## amorphous SiO2 bearing 2.1 trimethylsiloxy (OSiMe3) groups and 2.1 OH per nm², C atom (in C4H8O; bonded to H, O and C, and to C of the surface) of reacted butanal (turned into C5H11O (with CH3 from the slab, on Si)), surface concentration Γ = 0.69 nm⁻²
r2SCAN ΔSCF on r2SCAN+rVV10 geometries results
remark: its lab check passed, but had no case like this; one small patch, and a learned potential made the glass; the surface is metastable, as it has a lower form; other products may be lower
binding energy E_b of the carbon 1s level with respect to the vacuum level of the surface without adsorbates (calibrated to one measured line): 291.20 eV

## hydroxylated m-HfO2(-111) slab with 2.3 singly coordinated and 2.3 bridge-bonded OH groups per nm² of surface, C atom (bonded to H, 2 C and Ru; one of 5 alike) of intact adsorbed RuCpEt(CO)2, surface concentration Γ = 0.76 nm⁻²
PBEsol ΔSCF on r2SCAN+rVV10 geometries results
remark: its lab check passed, but had no case like this
binding energy E_b of the carbon 1s level with respect to the vacuum level of the surface without adsorbates (calibrated to one measured line): 290.53 eV

## β-Si3N4(0001) (6.0 NH2/nm², 6.0 NH/nm²), C atom (in a molecule with no bond to the surface; bonded to H, 2 C and Hf; one of 8 alike) of intact adsorbed Hf(MeCp)2Me(OMe), surface concentration Γ = 0.67 nm⁻²
PBEsol ΔSCF on r2SCAN+rVV10 geometries results
remark: its lab check passed, but had no case like this
binding energy E_b of the carbon 1s level with respect to the vacuum level of the surface without adsorbates (calibrated to one measured line): 288.89 eV